Task: estimate the r²SCAN+rVV10 result for melt-quenched amorphous Zr0.57Si0.43O1.172N0.552 (remark: a learned potential made the glass).
Answer: mass density (ρ) 4.452 g cm⁻³, elastic modulus (E) 134 GPa, mean cationic coordination number ⟨CN⟩ 5.24, average bond distance 2.003 Å and E_form -2.67 eV atom⁻¹

Task: estimate the r²SCAN with HSE06's shift result for melt-quenched amorphous Al0.79Zr0.21O1.07N0.357 (remark: a learned potential made the glass).
Answer: calculated optical band gap Eg from the Tauc plot 4.24 eV and refractive index at 633 nm 1.952

Task: estimate the r²SCAN with HSE06's shift result for amorphous La57Zr24Si19 oxide (remark: a learned potential made the glass).
Answer: calculated optical band gap Eg from the Tauc plot 5.37 eV and refractive index at 633 nm 2.009

Task: estimate the r2SCAN meta-GGA result for a-Co69Mo7P24 (at.%) (remark: a learned potential made the glass).
Answer: mass density (ρ) 8.110 g cm⁻³, average coordination number 11.8, average bond distance 2.499 Å and E_form -0.145 eV atom⁻¹